Calculated properties

According to scalar-relativistic CCSD(T), an isolated pair of neutral Br and Ir atoms (lowest electronic state found, relative to the separate atoms) (remark: not checked against measurements; lacks spin-orbit coupling, which matters here) has a two-body interaction energy at 1.1 Å separation of 135.0 eV, a two-body interaction energy at 1.2 Å separation of 83.68 eV, a two-body interaction energy at 1.3 Å separation of 51.61 eV, a two-body interaction energy at 1.4 Å separation of 31.27 eV, a two-body interaction energy at 1.5 Å separation of 18.25 eV and a two-body interaction energy at 1.6 Å separation of 9.912 eV.
At the scalar-relativistic LDA level, an isolated Pd⁰–Pt⁰ atom pair (lowest electronic state found, relative to the separated-atom limit) (remark: not checked against measurements) shows a two-body interaction energy at 0.4 Å separation of 8000.0 eV, a two-body interaction energy at 0.45 Å separation of 5546.5 eV, a two-body interaction energy at 0.5 Å separation of 3952.2 eV, a two-body interaction energy at 0.6 Å separation of 2158.5 eV, a two-body interaction energy at 0.7 Å separation of 1236.6 eV and a two-body interaction energy at 0.8 Å separation of 719.0 eV.
At the scalar-relativistic MP2 level, an isolated Na⁰–Cd⁰ atom pair (lowest electronic state found, relative to the separated-atom limit) (remark: not checked against measurements) shows a two-body interaction energy at 3 Å separation of 0.072 eV.
At the scalar-relativistic CCSD(T) level, an isolated Si⁰–Hf⁰ atom pair (lowest electronic state found, relative to the separated-atom limit) (remark: not checked against measurements; lacks spin-orbit coupling, which matters here; less sure, as one determinant describes the pair poorly) shows a two-body interaction energy at 1.6 Å separation of 7.410 eV, a two-body interaction energy at 2 Å separation of -1.413 eV and a two-body interaction energy at 2.2 Å separation of -2.629 eV.
At the scalar-relativistic Hartree-Fock level, an isolated Li⁰–Be⁰ atom pair (lowest electronic state found, relative to the separated-atom limit) (remark: not checked against measurements) shows a two-body interaction energy at 1.2 Å separation of 5.440 eV, a two-body interaction energy at 1.3 Å separation of 4.418 eV, a two-body interaction energy at 1.4 Å separation of 3.622 eV, a two-body interaction energy at 1.5 Å separation of 2.805 eV, a two-body interaction energy at 1.6 Å separation of 2.107 eV and a two-body interaction energy at 1.8 Å separation of 1.192 eV.
At the scalar-relativistic r²SCAN level, an isolated Fe⁰–La⁰ atom pair (lowest electronic state found, relative to the separated-atom limit) (remark: not checked against measurements; r2SCAN's free La atom has a configuration that isn't the lowest in CCSD(T)) shows a two-body interaction energy at 1.6 Å separation of 1.229 eV, a two-body interaction energy at 1.8 Å separation of -2.170 eV and a two-body interaction energy at 2 Å separation of -3.014 eV.
According to scalar-relativistic MP2, an isolated F⁰–Ba⁰ atom pair (lowest electronic state found, relative to the separated-atom limit) (remark: not checked against measurements) has a two-body interaction energy at 1.1 Å separation of 43.15 eV, a two-body interaction energy at 1.2 Å separation of 24.80 eV, a two-body interaction energy at 1.3 Å separation of 13.61 eV, a two-body interaction energy at 1.4 Å separation of 6.545 eV, a two-body interaction energy at 1.5 Å separation of 1.927 eV and a two-body interaction energy at 1.6 Å separation of -1.166 eV.
According to scalar-relativistic r²SCAN, an isolated B⁰–Ge⁰ atom pair (lowest electronic state found, relative to the separated-atom limit) (remark: not checked against measurements) has a two-body interaction energy at 1.4 Å separation of 2.194 eV, a two-body interaction energy at 1.5 Å separation of 0.003 eV and a two-body interaction energy at 1.6 Å separation of -1.569 eV.
At the scalar-relativistic ωB97M-V level, an isolated B⁰–Y⁰ atom pair (lowest electronic state found, relative to the separated-atom limit) (remark: not checked against measurements) shows a two-body interaction energy at 0.125 Å separation of 9166.6 eV, a two-body interaction energy at 0.15 Å separation of 6615.8 eV, a two-body interaction energy at 0.2 Å separation of 3839.2 eV, a two-body interaction energy at 0.25 Å separation of 2487.2 eV, a two-body interaction energy at 0.3 Å separation of 1704.4 eV and a two-body interaction energy at 0.35 Å separation of 1184.6 eV.
At the scalar-relativistic PBE0 level, an isolated In⁰–Hf⁰ atom pair (lowest electronic state found, relative to the separated-atom limit) (remark: not checked against measurements; lacks spin-orbit coupling, which matters here) shows a two-body interaction energy at 1.1 Å separation of 169.2 eV, a two-body interaction energy at 1.2 Å separation of 111.3 eV, a two-body interaction energy at 1.3 Å separation of 74.10 eV, a two-body interaction energy at 1.4 Å separation of 49.84 eV, a two-body interaction energy at 1.5 Å separation of 33.81 eV and a two-body interaction energy at 1.6 Å separation of 22.88 eV.
At the scalar-relativistic r²SCAN level, an isolated Ni⁰–Bi⁰ atom pair (lowest electronic state found, relative to the separated-atom limit) (remark: not checked against measurements) shows a two-body interaction energy at 0.35 Å separation of 8185.1 eV, a two-body interaction energy at 0.4 Å separation of 5618.2 eV, a two-body interaction energy at 0.45 Å separation of 3981.7 eV, a two-body interaction energy at 0.5 Å separation of 2867.0 eV, a two-body interaction energy at 0.6 Å separation of 1517.7 eV and a two-body interaction energy at 0.7 Å separation of 849.1 eV.
According to scalar-relativistic CCSD(T), an isolated P⁰–Ta⁰ atom pair (lowest electronic state found, relative to the separated-atom limit) (remark: not checked against measurements) has a two-body interaction energy at 0.45 Å separation of 2138.8 eV, a two-body interaction energy at 0.5 Å separation of 1537.6 eV, a two-body interaction energy at 0.6 Å separation of 836.5 eV, a two-body interaction energy at 0.7 Å separation of 492.0 eV and a two-body interaction energy at 0.8 Å separation of 305.3 eV.
At the scalar-relativistic ωB97M-V level, an isolated pair of neutral Kr and Cd atoms (lowest electronic state found, relative to the separate atoms) (remark: not checked against measurements) shows a two-body interaction energy at 0.3 Å separation of 10347.8 eV, a two-body interaction energy at 0.35 Å separation of 7022.9 eV, a two-body interaction energy at 0.4 Å separation of 4982.5 eV, a two-body interaction energy at 0.45 Å separation of 3508.1 eV, a two-body interaction energy at 0.5 Å separation of 2530.5 eV and a two-body interaction energy at 0.6 Å separation of 1431.1 eV.
According to scalar-relativistic MP2, an isolated Ru⁰–Cd⁰ atom pair (lowest electronic state found, relative to the separated-atom limit) (remark: not checked against measurements) has a two-body interaction energy at 0.4 Å separation of 5733.7 eV, a two-body interaction energy at 0.45 Å separation of 4100.6 eV, a two-body interaction energy at 0.5 Å separation of 3034.1 eV, a two-body interaction energy at 0.6 Å separation of 1735.3 eV, a two-body interaction energy at 0.7 Å separation of 1000.8 eV and a two-body interaction energy at 0.8 Å separation of 581.7 eV.
According to scalar-relativistic Hartree-Fock, an isolated Cl⁰–Lu⁰ atom pair (lowest electronic state found, relative to the separated-atom limit) (remark: not checked against measurements) has a two-body interaction energy at 0.3 Å separation of 7075.6 eV, a two-body interaction energy at 0.35 Å separation of 4723.6 eV, a two-body interaction energy at 0.4 Å separation of 3271.6 eV, a two-body interaction energy at 0.45 Å separation of 2310.9 eV, a two-body interaction energy at 0.5 Å separation of 1652.6 eV and a two-body interaction energy at 0.6 Å separation of 896.7 eV.
At the scalar-relativistic Hartree-Fock level, an isolated Xe⁰–Re⁰ atom pair (lowest electronic state found, relative to the separated-atom limit) (remark: not checked against measurements) shows a two-body interaction energy at 0.9 Å separation of 520.0 eV, a two-body interaction energy at 1 Å separation of 336.5 eV and a two-body interaction energy at 1.1 Å separation of 222.0 eV.